Simulation summary

A surface O atom (bonded to 2 H and Zn; donating an H bond to I, donating an H bond to O; 0.6 Å above the adsorbate-free surface's top heavy atom) beside reacted SiH2I2 (split into SiH2 (on O) and 2 × I (on Zn)) on hydroxylated (0001) slab of wurtzite ZnO (bridging OH: 5.6 nm⁻²) (adsorption density 0.92 nm⁻²) was studied in r²SCAN ΔSCF on r²SCAN+rVV10 geometries (remark: its lab check passed, but had no case like this; the slab has an unscreened polarization field; the slab's own field lowers the top's lines by roughly 0.2 eV against the substrate's; other products may be lower), where its core-level O 1s binding energy (from the vacuum level of the adsorbate-free surface, calibrated to one measured line) equals 536.38 eV, its core-level O 1s binding-energy shift (relative to the substrate's own line) equals 3.11 eV and its initial-state part of the O 1s shift (relative to the substrate's own line) equals 1.25 eV.
water-induced Mo–O bond scission in aqueous MoO2(OH)-OMoO2OH (a molecular model of MoO3) (without additional explicit water molecules, etchant 1 mol L⁻¹, hydrolysis route) was studied in PBE0-D3(BJ)/SMD//B3LYP-D4 (remark: this method missed its lab check; the metal has fewer neighbors than in many solids, so may react far more easily than its film; the metal may hold too few waters; ωB97M-V's barriers on metals are below measured ones; forms with a further bridge, which can be much lower, were left out), where its Gibbs energy barrier at 25 °C (largest rise from the reactants or any minimum reached first) equals 35.1 kJ/mol and its log10 of the Eyring rate per bond in s⁻¹ (25 °C, in pure water) equals 6.6.